RbLaPbF6 (No. 143); r2SCAN+rVV10; V/N 15.8 Å3/atom
Zn3SnS2Se2 (No. 65); r2SCAN meta-GGA; V/N 19.5 Å3/atom